Computed values

Ba2ScNpS6 (barium scandium neptunium sulfide) [#14] was studied in r2SCAN+rVV10, where its average net Bader charge per Ba atom equals 1.53 e, its average net Bader charge per Sc atom equals 1.87 e, its average net Bader charge per Np atom equals 2.04 e and its average net Bader charge per S atom equals -1.16 e.
Within r2SCAN+rVV10, AlVTe2O8 [#14] is found to have an average net Bader charge per Al atom of 2.60 e, an average net Bader charge per V atom of 2.27 e, an average net Bader charge per Te atom of 2.48 e and an average net Bader charge per O atom of -1.23 e.
Within DFT (r2SCAN), SrRuIrB2 (strontium ruthenium iridium boride) [#119] is found to have an average net Bader charge per Sr atom of 1.43 e, an average net Bader charge per Ru atom of -0.31 e, an average net Bader charge per Ir atom of -0.81 e and an average net Bader charge per B atom of -0.16 e.
BaCaHgCl6 (barium calcium mercury chloride) [#163] was studied in r2SCAN+rVV10, where its average net Bader charge per Ba atom equals 1.65 e, its average net Bader charge per Ca atom equals 1.60 e, its average net Bader charge per Hg atom equals 0.98 e and its average net Bader charge per Cl atom equals -0.71 e.